Calculated properties

formula  system  theory  remark  In 1s BE shift (initial state only) vs. mean In BE of the defect-free film [eV]  In 1s binding energy shift in the initial-state approximation, relative to the same atom without the defect [eV]
a-In-Zn-O (cation ratio In:Zn = 2:1)  In atom (bonded to 5 O; 2.83 Å from the defect) at an O vacancy (charge +2; the missing O was bonded to 3 In and 1 Zn; nearest metals In at 2.3 Å, In at 2.5 Å, In at 2.6 Å, In at 2.8 Å and Zn at 2.9 Å)  r²SCAN  not checked against measurements; a learned potential made the glass; includes a lasting rearrangement of the glass; without the cell's charged background, about 0.2 eV higher per unit of positive charge; with the core hole its sign may differ  -0.03  -0.41